Calculated properties

When Pd2AlSn in P21/c (-2.4% uniaxial strain along [001]) is calculated with r2SCAN+D3(BJ)-ATM, the density of states N(E) averaged over approximately EF ± 0.4 eV is 0.253 states/eV per atom and the σ (uniaxial, tension positive) is -2.595 GPa.